Computed values

## gas-phase ligand exchange Ru(CH3)Cp(CO)2 + SiH2Cl2 → RuCpCl(CO)2 + SiH2ClCH3
ωB97M-V//ωB97X-D3(BJ) results
remark: not checked against measurements; part of the path wasn't followed, so the barrier may be higher
enthalpy of activation at 298 K (singlet pathway, from separated reactants): 124.9 kJ mol⁻¹

## homogeneous gas reaction MoO2I2 + CH3OH → MoO(CH3O)(OH)I2 (addition route)
CCSD(T)//ωB97X-D3(BJ) results
remark: not checked against measurements; its basis overbinds saddles with such heavy atoms, so the barrier is probably too low
enthalpy of activation at 298 K (singlet pathway, from separated reactants): 72.2 kJ mol⁻¹

## gas-phase reaction SiH2Br2 + NH3 → SiH2Br(NH2) + HBr
ωB97M(2)//PBE0-D3(BJ) results
remark: not checked against measurements; the barrier from the reactants' complex may be much higher
ΔH^‡ at 298 K for one step, referenced to isolated reactants: 24.4 kJ mol⁻¹

## gas-phase reaction PH2(NMe2) → PH3 + MeN=CH2
r2SCAN-D4//PBE0-D3(BJ) results
remark: not checked against measurements
single-step barrier height in enthalpy at 298 K: 284.3 kJ mol⁻¹

## the gas-phase reaction CH3CH(OH)CH2NCH2 → CH2CHCH2NCH2 + H2O
CCSD(T)//PBE0-D3(BJ) results
remark: the same calculation in ωB97M-V missed its lab check on main-group barriers
activation enthalpy of an individual reaction step at 298 K: 278.1 kJ mol⁻¹

## gas-phase reaction RhF3 + SiH4 → RhHF2 + SiH3F
CCSD(T)//ωB97M-V results
remark: not checked against measurements; the program warned about an electronic state; a large T1 diagnostic; the reactants first form a complex; oxidative addition wasn't searched
ΔH^‡ at 298 K for one step, referenced to isolated reactants: -65.6 kJ mol⁻¹

## gas-phase reaction CoCp(CO) + SiH3OH → CoH(OSiH3)Cp(CO), second reactant: a molecular model of a lone silanol, in its smallest model; surface modeled: silica
PW6B95-D3(BJ)//ωB97X-D3(BJ) results
remark: not checked against measurements
enthalpic barrier at 298 K from infinitely separated reactants along the triplet reaction path: 123.3 kJ mol⁻¹

## vapor-phase exchange reaction of Si(CH3)3(N(CH3)2) with AlCl3 producing SiCl(CH3)2(N(CH3)2) and Al(CH3)Cl2
PW6B95-D3(BJ)//ωB97X-D3(BJ) results
remark: not checked against measurements
enthalpy of activation at 298 K (singlet pathway, from separated reactants): 43.5 kJ mol⁻¹